DFT (PBEsol) run on copper gallium disulfide (P4/mmm) finished: Θ_D (elastic) = 411.8 K; vs expt.: CuGaS2 (I-42d): Debye temperature 356 K (single crystal)
GFN1-xTB (tight binding) run on HfSi4C5 (Cm) finished: Θ_D (elastic) = 614.6 K
DFT (PBEsol) run on cubic potassium manganese trifluoride finished: Θ_D (elastic) = 392.0 K; vs expt.: Debye temperature 408.7 K (cubic perovskite, 298 K, from elastic constants, from room-temperature elastic constants, Hill average, ultrasonic pulse)
DFT (LDA) run on Li6BiAs (P4/mmm) finished: Θ_D (elastic) = 359.8 K
DFT (r2SCAN) run on AlB2-type yttrium diboride finished: Θ_D (elastic) = 795.3 K
DFT (LDA) run on Cd2SSe (R-3m) finished: Θ_D (elastic) = 280.6 K
GFN1-xTB (tight binding) run on germanium carbide (P3m1) finished: Θ_D (elastic) = 623.6 K
PET-OMAD-S (machine-learned potential) run on Ga₂Al₂N₃P (Pm) finished: Θ_D (elastic) = 545.1 K
PET-OMat-S (machine-learned potential) run on Pb₇S₄Se₃ (R3m) finished: Θ_D (elastic) = 195.7 K
DFT (LDA) run on fcc nickel finished: Θ_D (elastic) = 539.1 K; vs expt.: Debye temperature 450 K (low-temperature value)
PW91 run on 2H-germanium (remark: doubtful) finished: Θ_D (elastic) = 315.6 K; vs expt.: Ge (Fd-3m): Debye temperature 374 K (pure)
DFT (PBE) run on Co3Fe (Pm-3m) finished: Θ_D (elastic) = 466.6 K
PET-OMAD-S (machine-learned potential) run on indium(II) selenide (Pnnm), on the lattice of InS finished: Θ_D (elastic) = 192.0 K; vs expt.: unstrained InSe (hexagonal): Debye temperature 190 K
MACE-MPA-0 (machine-learned potential) run on 2H-gold finished: Θ_D (elastic) = 145.2 K; vs expt.: Au (Fm-3m): Debye temperature 170 K (approximate)
DFT (PBEsol) run on hexagonal diamond Si (P63/mmc) finished: Θ_D (elastic) = 618.6 K; vs expt.: Si (diamond, Fd-3m): Debye temperature 640 K (300 K)
PET-OMAD-S (machine-learned potential) run on In3PAs2 (Imm2) finished: Θ_D (elastic) = 248.8 K
DFT (PBEsol) run on NiRuAl2 (P4/mmm) finished: Θ_D (elastic) = 558.2 K
DFT (LDA) run on Ga₂AlNAs₂ (P3m1) finished: Θ_D (elastic) = 364.4 K
DFT (PBEsol) run on ordered InGa₀.₅Al₀.₅O₃ (P6̄m2) finished: Θ_D (elastic) = 533.3 K
DFT (r2SCAN) run on γ-titanium monoaluminide (P4/mmm) finished: Θ_D (elastic) = 588.9 K
PET-OMat-S (machine-learned potential) run on Mg₂Co₃Ni₃C₂ (P4̄m2) finished: Θ_D (elastic) = 528.1 K
DFT (PBE) run on ScPd₂In (Fm3̄m), on the lattice of ScAg2In finished: Θ_D (elastic) = 231.3 K
PET-OMat-S (machine-learned potential) run on In₄Ga₂P₃As₃ (Cm) finished: Θ_D (elastic) = 283.0 K
DFT (PBEsol) run on ordered Sc₀.₅In₀.₂₅Al₀.₂₅N (P2/m) finished: Θ_D (elastic) = 724.6 K